Computed values

ZnGeCSe (space group #24), neutral Cu interstitial (Cu$_{\mathrm{i}}$), 32-atom cell, from the pure elements; PW91 (remark: doubtful: it includes the strain energy of another functional's geometry); E$_{form}$ 2.13 eV
TaNbO$_{4}$ (space group #47); DFT-PBEsol; formation energy -2.67 eV/atom
BaSrHfTiO$_{6}$ (space group #47); DFT-PBE; bulk elastic modulus 163 GPa
Al$_{2}$NP (space group #156); DFT-r2SCAN; computed bandgap energy 0.00 eV
rocksalt yttrium bismuthide (space group #225), (001) surface plane, 18.7 Å film; DFT-PBEsol; E$_{vac}$ − E$_{F}$ 4.12 eV
Hf$_{2}$ZrSSe$_{5}$ (space group #8); PBE+D3(BJ); Hf–neighbour distance averaged over the 6 closest atoms 2.638 Å; Zr–neighbour distance averaged over the 6 closest atoms 2.684 Å
rutile-type zirconia (space group #136), (100) surface plane, 9.7 Å film; DFT-r2SCAN; electron affinity (EA) 3.42 eV [experimental value: ZrO2 (phase not stated): electron affinity = 2.5 eV]
Nb3CN2 (space group P-6m2), neutral B interstitial, 24-atom cell; DFT-PBE (remark: doubtful); D(E) averaged from about 0.4 eV below to about 0.4 eV above E$_{F}$ 0.199 states/eV per atom